Simulation summary

GaCl2 (Pnna) by HSE06+D3 => calculated bandgap 4.81 eV
MgCd2ZnSe4 (I-4, tetragonal) by derived from AMSET without the carriers' screening of phonons (r2SCAN's bands fitted to HSE06's, with spin-orbit coupling), and from the phonons' Boltzmann equation (r2SCAN+rVV10) => dimensionless figure of merit at 600 K, optimised over electron concentration, with the phonon thermal conductivity scaled from 300 K 0.090